Simulation summary

Sc2InN3 in P-3m1
functional: PET-MAD-S 1.6 (machine-learned potential)
ΔE relative to the C2/m ordered structure (44% unlike pairs): -1.115 meV per atom